Within RPBE+D3, a two-dimensional (2D) nanosheet of tin ditelluride (remark: doubtful) is found to have a density of states within about 0.2 eV of the Fermi energy of 0.463 states/eV per atom. Within LDA, a two-dimensional (2D) nanosheet of BiSbTe3 (bilayer, 180° twist, Te above subsurface Te) is found to have a VBM depth below vacuum of 5.06 eV. Within PET-OMat-S (machine-learned potential), rhombohedral Sc2PBi (space group R-3m) is found to have an elastic constant C44 of 37.21 GPa, a highest zone-center phonon frequency of the computed cell of 318.8 cm-1, a νH of 0.355, a polycrystalline longitudinal sound velocity of 4.170 km s⁻¹, a polycrystalline transverse sound velocity of 1.977 km s⁻¹ and a ΘD (elastic) of 234.3 K. Within GW (G0W0 from PBE), rhombohedral InGa2AlO6 (space group R3) is found to have a computed bandgap of 4.75 eV. rhombohedral AgYF4 (space group R-3m) was studied in PBEsol, where its V/N equals 14.4 A^3/atom. Fe2CoPt (space group Pmmm) was studied in SevenNet-l3i5 (machine-learned potential), where its E_form equals -0.19 eV per atom. Within PBE, monoclinic yttrium tantalate (space group P21) is found to have a mean interatomic distance between tantalum and its 7 nearest neighbouring atoms of 2.081 Å. LaTeF (space group P63mc) was studied in PET-MAD-S 1.6 (machine-learned potential), where its E_form equals -2.92 eV per atom.